LuVO4 (P4/nbm) by r2SCAN → E_form -3.17 eV/atom
FrGaH3 (C2/m, monoclinic) by r2SCAN → E_form -0.27 eV/atom
PtGeSe (P213) by r2SCAN → E_form -0.59 eV/atom
BaPdZrS3 (P21/m, monoclinic) by r2SCAN → E_form -1.75 eV/atom
Y3Mg9Ag2 (Immm, orthorhombic) by r2SCAN → E_form -0.10 eV/atom
TlNp2F8 (C2/m, monoclinic) by r2SCAN → E_form -3.72 eV/atom
KGaH3BP2O10 (C2/c, monoclinic) by r2SCAN → E_form -2.11 eV/atom
CaPdSn6 (Amm2) by r2SCAN → E_form -0.20 eV/atom